DFT results

Crystal; Symmetry; Functional; Net moment [μB per atom]
Cs2LiMoF6 (cesium lithium molybdenum fluoride); Fm-3m; r2SCAN; 0.30